compound, symmetry, system, method, CBM effective mass [m_e]
C3N6Y2, C2/m, -, vdW-DF, 0.81
C2H8IN, C2/m, -, GLLB-SC, 0.83
lead zirconate, P21/m, -, PBEsol, 0.57
C14H14N4O6, P-1, at 4.5 GPa, r²SCAN+D3(BJ), 2.58